Calculated properties

r²SCAN predicts that CeAgPa2O8 (space group F222, No. 22) has a total magnetic moment per atom of 0.00 μB per atom.

r2SCAN+U gives Ca3Mn2O6 (space group I4/mmm, No. 139) a total magnetic moment per atom of 0.00 μB per atom.

r2SCAN+rVV10 predicts that LaMnInSe3 (space group P2_1/m, No. 11) has a total magnetic moment per atom of 0.00 μB per atom.

r²SCAN gives Sr4InGa2 (space group R-3m, No. 166) a total magnetic moment per atom of 0.13 μB per atom.